First-principles data

[Ni(C2H7NO)2(H2O)2]2+ in water, octahedral, triplet, ligand bound by 2 alcohol OH and 2 amine N, protonated at coordinated alcohol O ×2; ligand, in any protonation state: ethanolamine / B3LYP-D4/C-PCM with no outer waters / shortest bond length from Ni to the ligand's amine N 2.076 Å / longest bond length from Ni to the ligand's amine N 2.083 Å / shortest bond length from Ni to the ligand's alcohol OH 2.120 Å / longest bond length from Ni to the ligand's alcohol OH 2.127 Å / shortest nickel–water bond length 2.114 angstrom / longest Ni–water bond distance 2.127 angstrom